DFT results

formula, symmetry, system, method, remark, result
Br in place of one Al atom 2.5 Å below the Al/Sc-terminated Al3Sc(111) surface, -, -, rev-vdW-DF2, "this method missed its lab check on pure metals; metastable, as the impurity lies over 1 eV lower away from the site", Br_Al defect formation energy with chemical potentials fixed by gas-phase HBr minus ½ H2 for Br and the elemental solid for Al 1.13 eV; E_segr from a like site at 4.9 Å depth to this site (negative if exothermic) -0.39 eV
InRhLi2, #216, -, RPBE, -, unit-cell parameter a 6.386 Å
perfect crystal of C11b WSi2, -, "pulled normal to (101) at 0 K with the lateral lattice held and no shear, in its smallest cell, which allows no slip", r2SCAN meta-GGA, not checked against measurements, ideal tensile strength σ_max (peak normal stress) 45.6 GPa
H/Si(110) (H-capped everywhere but the reacting site), -, "gain peak (mostly the Ge-H stretch of GeH bonded to Ge and two Si) in the infrared difference spectrum (after less before, reacting groups only, field normal to the surface, 20 cm-1 line width) of the step Si2H6(g) → Si2H5* + H* (at two bonded surface atoms (bare Ge and bare Ge)), cell covering 1.3 square nanometres", r2SCAN+rVV10, the product may have lower forms, vibrational frequency in the harmonic approximation 2054 cm⁻¹
reduced-density amorphous InGaZnO4 (ρ = 4.75 g cm⁻³), -, "O atom (neighbours Ga at 1.79 Å (which has 3 O), Zn at 1.87 Å (3 O), In at 2.18 Å (5 O); 3.29 Å from the defect) at an O vacancy (charge +1; the missing O was bonded to 2 In and 1 Ga; nearest metals In at 1.6 Å, Ga at 1.9 Å, Zn at 2.5 Å, In at 2.8 Å and Ga at 3.0 Å)", LAK on r2SCAN geometries, not checked against measurements; a learned potential made the glass; this form is never the stable one in HSE06, isotropic hyperfine interaction constant of the ¹⁷O nucleus -26.5 MHz; smallest-magnitude principal component of the oxygen-17 hyperfine interaction -15.1 MHz; oxygen-17 principal hyperfine parameter A of intermediate magnitude -15.6 MHz; ¹⁷O hyperfine principal value (largest in magnitude) -48.8 MHz
wurtzite AlN(0001) capacitor with shorted TiN(110) electrodes, -, "8-cation-layer film, NaCl-type TiN coherently strained to it, single domain, atomically abrupt interfaces, polarization pointing from layer 1 to the last layer", r2SCAN+rVV10, not checked against measurements; the electrode is strained by up to 6.0%, average cation Bader charge in cation layer 7 2.40 e; average cation Bader charge in cation layer 8 2.20 e
breaking of the germanium-germanium bond in GeF3-GeH3 (a molecular model of germanium) by the OH⁻ ion in water, -, "3 additional explicit H₂O, etchant at 1 mol L⁻¹, associative reaction path", ωB97M-V/SMD//B3LYP-D4, this method missed its lab check; ωB97M-V's barriers for Ge and SiGe are far above those from measured etch rates, gas-phase electronic component of the free-energy barrier at 25 °C 170.2 kJ/mol; continuum solvation correction ΔΔG_solv to the free-energy barrier at 25 °C -26.8 kJ/mol; ZPE part of the Gibbs barrier (25 °C) -9.0 kJ/mol; thermal enthalpy component of the free energy barrier at 25 °C -3.6 kJ/mol; -TΔS term in the Gibbs free energy barrier at 25 °C 6.9 kJ/mol
amorphous MoO3 with 4.1 OH per nm² (a model of molybdenum's native oxide), -, "full inhibitor layer of ethanol (bound by EtOH + OH* → C2H5O* + H2O), 1.46 nm² cell, 3.4 molecules per nm²", HSE06-D3(BJ)//r2SCAN+rVV10, r2SCAN+rVV10 missed its lab check on layers' densities and losses; one patch of a glass that a learned potential made, "reaction energy per molecule, averaged over the layer -0.08 eV; reaction energy for refilling the vacancy left by the most weakly bound molecule 0.04 eV"